Computed values

Al7 In1 N8 (space group Cm), Na at the Al position, ordered alloy, Wyckoff position 2a, coordinated by 4 N at an average distance of 1.91 Å
functional: hybrid DFT (HSE06)
remark: this charge state isn't settled
distance from the Na atom to its nearest neighbour, N (charge +1): 2.24 Å
displacement of the Na atom from the lattice site (charge +1): 0.06 Å
distance from the Na atom to its nearest neighbour, N (charge -1): 2.21 Å
displacement of the Na atom from the lattice site (charge -1): 0.02 Å
distance from the Na atom to its nearest neighbour, N (charge -2): 2.20 Å
displacement of the Na atom from the lattice site (charge -2): 0.04 Å

YAl3N4 (space group Cm), Na on Y's site, an ordered alloy
functional: DD-RSH-CAM
remark: this charge state isn't settled
distance from the Na atom to its nearest neighbour, N (charge +3): 2.13 Å
displacement of the Na atom from the lattice site (charge +3): 0.46 Å
distance from the Na atom to its nearest neighbour, N (charge +1): 2.09 Å
displacement of the Na atom from the lattice site (charge +1): 0.52 Å
distance from the Na atom to its nearest neighbour, N (charge -1): 2.15 Å
displacement of the Na atom from the lattice site (charge -1): 0.12 Å

alpha-Si3N4 (space group P31c), Na in an interstitial position
functional: DD-RSH-CAM
distance from the Na atom to its nearest neighbour, N (charge +1): 2.36 Å